DFT results

NaSbSe2 (space group C2/c)
functional: r2SCAN+rVV10 with independent particles and HSE06's gap, at long wavelengths
zero-frequency birefringence at the independent-particle level: 0.406
long-wavelength refractive index (IPA): 3.21

SnN2H4 (space group Cmc21, no. 36)
functional: r2SCAN+rVV10
average volume per atom: 10.5 Å3/atom

Rh2CaB2N (space group I4/mmm, no. 139)
functional: isotropic Eliashberg theory in PBEsol
superconducting critical temperature T_c from the isotropic Eliashberg equations: 0.2 K

Pb2MgAs2 (space group P-3m1, no. 164)
functional: r2SCAN+rVV10
average volume per atom: 26.4 Å3/atom